DFT results

Within PBEsol, a sheet of MnSeTe (bilayer, parallel stacking, Se over Mn) is found to have an average DOS within approximately ±0.2 eV of the Fermi level of 0.523 states/eV per atom, a spin polarization P close to the Fermi level of 25.96 % and a max. atomic spin moment m$_{s}$ of 3.063 Bohr magnetons.
Within LDA, a sheet of PbAt2 (two layers, turned 180°, At over a deeper At) is found to have a conduction band minimum below the vacuum level of 4.3 eV.
Within PBEsol, intermetallic LaNiCu$_{2}$ in R3m, rhombohedral is found to have a calculated E$_{gap}$ of 0.0 eV.
MgCdCo$_{2}$Ni$_{2}$In$_{2}$ in P$\bar{4}$m2, tetragonal (periodic 1/1 multilayer) was studied in PBEsol, where its formation energy per atom equals 0.0 eV atom⁻¹.
ScAlTe3 in Imm2 (1 + 1 superlattice) was studied in HSE06, where its mean atomic volume equals 40 A^3/atom.
CuAgAlFeS$_{4}$ in P2, monoclinic (periodic 2/2 multilayer) was studied in SevenNet-l3i5 (machine-learned potential) (remark: not the ground state), where its formation energy per atom equals -0.5 eV atom⁻¹.
SrCaO$_{2}$ (strontium calcium oxide) in R$\bar{3}$m, rhombohedral (periodic 1/1 multilayer) was studied in r2SCAN, where its directionally averaged hole effective mass (harmonic mean) equals 0.881 m0, its G$_{VRH}$ equals 68.14 GPa, its polycrystalline Young's modulus (Hill) equals 167.7 GPa, its VRH Poisson's ratio equals 0.230, its longitudinal sound speed in the polycrystalline material equals 6.753 km s⁻¹ and its aggregate shear-wave velocity V$_{S}$ equals 3.997 km s⁻¹.
Within LDA, wurtzite indium(III) arsenide in P6$_{3}$mc, hexagonal is found to have an incompressibility of 61 GPa. When InAs (F-43m) is measured, the bulk modulus is 61 GPa.